{"compound": "Ga2BP3", "space_group": "Imm2", "method": "PET-MAD-S 1.6 (machine-learned potential)", "remark": "without LO-TO splitting", "ω_max(Γ) [cm-1]": 673}
{"compound": "CdCl2-type nickelous chloride", "space_group": "No. 166", "system": "(0001)-plane biaxial strain: -1%", "method": "rev-vdW-DF2", "remark": "without LO-TO splitting", "ω_max(Γ) [cm-1]": 263}
{"compound": "PbGeC2", "space_group": "No. 115", "method": "PET-OMat-S (machine-learned potential)", "remark": "without LO-TO splitting", "ω_max(Γ) [cm-1]": 617}
{"compound": "InGa3As2Sb2", "space_group": "P3m1", "system": "+2.4% biaxial strain in the (0001) plane, other dimensions held", "method": "GGA-PBE", "remark": "without LO-TO splitting", "ω_max(Γ) [cm-1]": 225}